Simulation summary

PBE gives Sc2InN3 in P-3m1 (-1.2% biaxial strain in the (0001) plane) a lowest optical phonon at the zone centre (negative if imaginary) of 117.8 cm⁻¹.